Simulation summary

| Crystal | Symmetry | Case | Method | Result | observed |
|---|---|---|---|---|---|
| Zr₃O₄Te₂ | P4/nmm | - | r2SCAN+rVV10 | E_f -2.86 eV per atom | - |
| CsNi₂As₂ | I4/mmm | - | r2SCAN+rVV10 | atomic volume 22.3 Å³ per atom | - |
| Zr2Ti3GaSn3 | P63/mcm | - | r²SCAN | magnetization M 0.00 μB per atom | - |
| MnMo₂O₄ | R3̄m | gap: HSE06, wavelength: 589, thickness: 500 | r2SCAN+U | calculated Kane energy at the minimum direct band gap 0.00 eV | - |
| Tl₂TeCl₆ | Fm3̄m | - | r2SCAN+rVV10 | E_f -1.03 eV per atom | - |
| MnV3O4 | I4/mmm | double counting: following, kelvin: 600 | PBEsol+DMFT at 600 K, paramagnetic | DMFT-calculated electronic gap of the paramagnet 2.8 eV; largest long-lived local moment along one axis in paramagnetic DMFT 4.8 Bohr magnetons; largest unscreened (instantaneous) local moment along one axis within DMFT 4.84 Bohr magnetons | - |
| InCl (indium monochloride) | Fm3̄m | - | r²SCAN | E_f -0.91 eV per atom | InCl (cubic, P213): formation enthalpy = -186.2 kJ/mol, or -0.9649 eV/atom (298 K) |
| Lu(OH)Se·H2O | Pmm2 | - | r2SCAN+rVV10 | atomic volume 11.2 Å³ per atom | - |
| Na₂Li₂Ba | I4/mmm | - | PBE | atomic volume 37.1 Å³ per atom | - |
| BaCO₃ (barium carbonate) | P4₁2₁2 | - | HSE06 | calculated minimum direct band gap 6.91 eV | - |
| K₃Ac₂Te₄I | R3̄m | - | HSE06 | calculated minimum direct band gap 2.64 eV | - |
| LaRhTe | R3m | - | r²SCAN | atomic volume 24.9 Å³ per atom | - |
| BiCo₂F₉ | C2 | - | r2SCAN+U | magnetization M 0.00 μB per atom | - |
| GaGeI3Br2 | P-1 | - | r2SCAN+D4 | atomic volume 37.5 Å³ per atom | - |
| FrTlSnBr₆ | F4̄3m | - | HSEsol | atomic volume 33.8 Å³ per atom | - |
| Cr₃TeBr₄Cl₃ | P3m1 | - | r2SCAN+rVV10 | calculated density 4.21 g/cm^3; cohesive energy (E_coh) 3.30 eV per atom | - |